| formula | symmetry | system | expt. | theory | calculated E_gap [eV] |
|---|---|---|---|---|---|
| GeSe2 | R-3m | same cell size and shape as HfSe2 | unstrained GeSe2 (amorphous): optical gap 2.24 eV (298 K, approximate) | r2SCAN+D3(BJ) | 0.00 |